Calculated properties

Zr4NiIr [I422] by DFT-r2SCAN → net spin moment 0.00 μB/atom
TbRhZn [Pnma] by DFT-PBE (remark: 4f moments left out) → net spin moment 0.00 μB/atom
Li7Cu2Cl11 [P-1] by DFT-r2SCAN → maximum atomic magnetic moment μ_max 0.58 Bohr magnetons, magnetic polarization J 0.00 T, energy of the lowest non-ferromagnetic order relative to the ferromagnetic state -7 meV per magnetic atom
Al3V(OH)12 [R-3] by DFT-HSE06 → calculated VBM–CBM gap 3.61 eV